DFT results

the reaction Ta(CH3)2* + H* → Ta(CH3)* + CH4* on N-terminated ε-TaN(10-11); optB88-vdW//rev-vdW-DF2 (remark: the same calculation in rev-vdW-DF2 missed its lab check; the saddle is only one stage's, and another may be higher; DFT didn't follow the whole path); transition-state energy relative to the separately adsorbed reactants 1.85 eV
amorphous In2O3, In atom (bonded to 6 O; 3.51 Å from the defect) at an O vacancy holding two H (charge 0; as two H on metals; the missing O was bonded to 4 In; nearest metals In at 2.0 Å, In at 2.1 Å, In at 2.9 Å, In at 3.2 Å and In at 3.6 Å); LAK on r2SCAN geometries (remark: such values missed their lab check, which had only other elements; a learned potential made the glass; the structure isn't a minimum in HSE06); nuclear quadrupole interaction constant C_Q(¹¹⁵In) -190 MHz
HfO2/Si(001), O atom (bonded to 2 Si at 1.59 to 1.67 Å with an angle of 144°; 1.6 Å from the defect's centre; 0.2 Å into the Si from the interface) at a Si dangling bond (backed by two Si and one O) (charge +1; 1.1 Å into the Si from the interface) in a stack; HSE06 ΔSCF (remark: atoms' shifts narrowly missed their lab check; one small model of the interface); O 1s binding energy shift with respect to the same atom without the defect 0.70 eV
SiClI(ads) → SiI(ads) + Cl(ads) on Ni-terminated δ-Ni2Si(100) (axes b < a < c); optB88-vdW//rev-vdW-DF2 (remark: the same calculation in rev-vdW-DF2 missed its lab check; an adsorbate has partly split); activation energy from the adsorbed reactant 0.70 eV
titanium nitride (TiN) (Fm-3m, cubic), step edge parallel to [011] between (100) terraces, unreconstructed, one layer high, from the vicinal (3 -1 1) surface with terraces 4.5 Å wide, lowest-energy edge termination in PBEsol at midway chemical potentials, whose least coordinated atom is N with 3 neighbours, with 0.5 more N atoms per period than the crystal and its terraces would have; LDA on rescaled PBEsol geometries (remark: such dipoles came out smaller than the few measured ones); step-edge dipole p_step per unit cell along the step (positive if the work function drops) -0.584 D
hydroxylated monoclinic ZrO2(-111), with 4.5 bridging OH per nm², tetrakis(dimethylamido)hafnium adsorbed on a full inhibitor layer of ethanol (bound by EtOH + OH* → C2H5O* + H2O; 4.5 per nm²), 1.33 nm² cell, gas at 10 Pa; transition-state theory on HSE06-D3(BJ)//r2SCAN+rVV10 (remark: not checked against measurements; with estimated vibrations); log10 of the equilibrium fractional coverage of the molecular (non-dissociated) precursor state at 250 °C, ignoring its reactions -9.1
Si(111), with one Cl on each top Si atom, etch step (*Si)3SiCl + HCl(g) → (*Si)2SiCl2 + *SiH (HCl breaking the Si-Si back bond), 1.15 nm² cell; rev-vdW-DF2//r2SCAN+rVV10 (remark: r2SCAN+rVV10 missed its lab check on barriers; other bonds change too); reaction barrier with respect to the adsorbed reactant 2.78 eV; TS energy relative to separated reactants 2.64 eV; activation barrier in the reverse direction 1.53 eV; overall barrier (largest rise from any state to a later one) 2.78 eV
polar orthorhombic (Pca21) ZrO2 with La on 6.25% of the cation sites, Ce on 3.12% of the cation sites and compensating vacancies on 1.56% of the O sites, stress-free, one quasi-random Zr29La2CeO63 cell, single domain, axis 1 the long one and 3 along the polarization as counted from fluorite; r2SCAN (remark: not checked against measurements); C11 314 GPa; C22 353 GPa; C33 359 GPa; C23 123 GPa; C13 102 GPa; C12 123 GPa